Computed values

When Y3Al4 (Immm) is calculated with DFT-r2SCAN (remark: the magnetic order is undecided), the max. atomic moment is 0.19 Bohr magnetons, the net magnetization is 0.07 T, the abs((N_↑ − N_↓)/(N_↑ + N_↓)) at E$_{F}$ is 22 % and the min(E$_{non}$-FM) − E$_{FM}$ is 0.0 meV per magnetic atom.
We ran DFT-r2SCAN on NdCo12B6 (R-3m) (remark: 4f moments left out) and found that its max. atomic moment is 1.35 Bohr magnetons, its net magnetization is 0.60 T, its abs((N_↑ − N_↓)/(N_↑ + N_↓)) at E$_{F}$ is 28 % and its min(E$_{non}$-FM) − E$_{FM}$ is 8 meV per magnetic atom. As measured, NdCo12B6 (R-3m) has a saturation moment per atom of 0.463 μB (SrNi12B6 type, 4.2 K).
When InMoO4 (P2/c) is calculated with r²SCAN+rVV10, the max. atomic moment is 0.46 Bohr magnetons, the net magnetization is 0.00 T and the min(E$_{non}$-FM) − E$_{FM}$ is -20 meV per magnetic atom.
When monoclinic Ca$_{2}$MgIrO$_{6}$ (P2$_{1}$/c) is calculated with DFT-r2SCAN, the max. atomic moment is 1.13 Bohr magnetons, the net magnetization is 0.00 T and the min(E$_{non}$-FM) − E$_{FM}$ is -53 meV per magnetic atom.
We ran DFT-r2SCAN on orthorhombic Mn$_{2}$Ni$_{2}$GeSi (Pmc2$_{1}$) and found that its max. atomic moment is 3.35 Bohr magnetons, its net magnetization is 0.98 T, its abs((N_↑ − N_↓)/(N_↑ + N_↓)) at E$_{F}$ is 29 % and its min(E$_{non}$-FM) − E$_{FM}$ is 38 meV per magnetic atom.
We ran r²SCAN+rVV10 on Cs5P2I2 (Cmce) (remark: the magnetic order is undecided) and found that its max. atomic moment is 0.14 Bohr magnetons and its net magnetization is 0.03 T.
When trigonal V$_{3}$Mn$_{2}$Ru (P-3m1) is calculated with DFT-r2SCAN, the max. atomic moment is 2.91 Bohr magnetons, the net magnetization is 0.07 T and the abs((N_↑ − N_↓)/(N_↑ + N_↓)) at E$_{F}$ is 37 %.
We ran DFT-r2SCAN on tetragonal Fe$_{8}$Pt (I4/mmm) and found that its max. atomic moment is 2.91 Bohr magnetons, its net magnetization is 2.37 T, its abs((N_↑ − N_↓)/(N_↑ + N_↓)) at E$_{F}$ is 42 % and its min(E$_{non}$-FM) − E$_{FM}$ is 195 meV per magnetic atom.
We ran DFT-r2SCAN on monoclinic Na$_{3}$Ti$_{8}$O$_{16}$ (Pm) (remark: the magnetic order is undecided) and found that its max. atomic moment is 0.31 Bohr magnetons, its net magnetization is 0.12 T, its abs((N_↑ − N_↓)/(N_↑ + N_↓)) at E$_{F}$ is 100 % and its min(E$_{non}$-FM) − E$_{FM}$ is 1 meV per magnetic atom.
We ran r²SCANh on tetragonal RhBe$_{8}$Sn$_{3}$Si$_{4}$As$_{16}$ (I-4) and found that its max. atomic moment is 0.39 Bohr magnetons and its net magnetization is 0.02 T.
We ran DFT-r2SCAN on NiZr2S4 (C2/m) and found that its max. atomic moment is 0.80 Bohr magnetons, its net magnetization is 0.00 T, its abs((N_↑ − N_↓)/(N_↑ + N_↓)) at E$_{F}$ is 0.00 % and its min(E$_{non}$-FM) − E$_{FM}$ is -22 meV per magnetic atom.
We ran revTPSS on orthorhombic ThCo$_{2}$Ni$_{3}$ (Cmmm) and found that its max. atomic moment is 1.31 Bohr magnetons, its net magnetization is 0.44 T, its abs((N_↑ − N_↓)/(N_↑ + N_↓)) at E$_{F}$ is 40 % and its min(E$_{non}$-FM) − E$_{FM}$ is 11 meV per magnetic atom.
When rhombohedral EuY (R3m) is calculated with DFT-r2SCAN, the max. atomic moment is 7.36 Bohr magnetons, the net magnetization is 0.00 T, the abs((N_↑ − N_↓)/(N_↑ + N_↓)) at E$_{F}$ is 0.00 % and the min(E$_{non}$-FM) − E$_{FM}$ is -5 meV per magnetic atom.
We ran DFT-r2SCAN on La5Ge3 (P63/mcm) (remark: the magnetic order is undecided) and found that its max. atomic moment is 0.15 Bohr magnetons, its net magnetization is 0.07 T and its abs((N_↑ − N_↓)/(N_↑ + N_↓)) at E$_{F}$ is 27 %.
We ran DFT-r2SCAN on monoclinic Sc$_{6}$Zr$_{2}$N (C2/c) and found that its max. atomic moment is 0.23 Bohr magnetons, its net magnetization is 0.18 T, its abs((N_↑ − N_↓)/(N_↑ + N_↓)) at E$_{F}$ is 6 % and its min(E$_{non}$-FM) − E$_{FM}$ is 5 meV per magnetic atom.
We ran DFT-r2SCAN on Fe14InSi (P4/mmm) and found that its max. atomic moment is 2.97 Bohr magnetons, its net magnetization is 2.19 T, its abs((N_↑ − N_↓)/(N_↑ + N_↓)) at E$_{F}$ is 45 % and its min(E$_{non}$-FM) − E$_{FM}$ is 44 meV per magnetic atom.
When orthorhombic Ag$_{2}$NiF$_{4}$ (Pbam) is calculated with DFT-r2SCAN, the max. atomic moment is 1.70 Bohr magnetons, the net magnetization is 0.00 T and the min(E$_{non}$-FM) − E$_{FM}$ is -1 meV per magnetic atom.
When orthorhombic AgFe(SeO$_{3}$)$_{2}$ (Pna2$_{1}$) is calculated with r²SCAN+U, the max. atomic moment is 4.01 Bohr magnetons, the net magnetization is 0.00 T and the min(E$_{non}$-FM) − E$_{FM}$ is -20 meV per magnetic atom.
We ran r²SCAN+rVV10 on orthorhombic Y$_{4}$MgS$_{2}$ (Cmcm) (remark: the magnetic order is undecided) and found that its max. atomic moment is 0.05 Bohr magnetons, its net magnetization is 0.03 T and its abs((N_↑ − N_↓)/(N_↑ + N_↓)) at E$_{F}$ is 1 %.
When Na3GdI2Br4 (P21/c) is calculated with DFT-r2SCAN (remark: the magnetic order is undecided), the max. atomic moment is 6.97 Bohr magnetons, the net magnetization is 0.25 T and the min(E$_{non}$-FM) − E$_{FM}$ is 0.0 meV per magnetic atom.
We ran DFT-r2SCAN on monoclinic Fe$_{5}$Co$_{4}$Ge (C2/m) and found that its max. atomic moment is 3.04 Bohr magnetons, its net magnetization is 2.08 T, its abs((N_↑ − N_↓)/(N_↑ + N_↓)) at E$_{F}$ is 4 % and its min(E$_{non}$-FM) − E$_{FM}$ is 142 meV per magnetic atom.
When Cs3Eu4AgMo8O32 (C2) is calculated with DFT-r2SCAN (remark: the magnetic order is undecided), the max. atomic moment is 5.95 Bohr magnetons, the net magnetization is 0.35 T and the min(E$_{non}$-FM) − E$_{FM}$ is 0.0 meV per magnetic atom.
When triclinic Bi$_{16}$Sn$_{15}$MoO$_{56}$ (P-1) is calculated with DFT-r2SCAN (remark: the magnetic order is undecided), the max. atomic moment is 1.05 Bohr magnetons and the net magnetization is 0.02 T.
We ran DFT-r2SCAN on ZrNi4In (F-43m) (remark: the magnetic order is undecided) and found that its max. atomic moment is 0.08 Bohr magnetons, its net magnetization is 0.04 T, its abs((N_↑ − N_↓)/(N_↑ + N_↓)) at E$_{F}$ is 19 % and its min(E$_{non}$-FM) − E$_{FM}$ is 0.0 meV per magnetic atom.